Calculations on silver cadmium tin selenide (Ag$_2$CdSnSe$_4$) (space group I$\bar{4}$2m) (under biaxial strain of +4.5% in the (110) plane, other dimensions fixed) with PBEsol (remark: without LO-TO splitting) yield an ω$_{max}$(Γ) of 199 cm^-1. With SevenNet-l3i5 (machine-learned potential), we obtain for BeCd4Se2Te3 (space group Cm) (remark: without LO-TO splitting) an ω$_{max}$(Γ) of 459 cm^-1.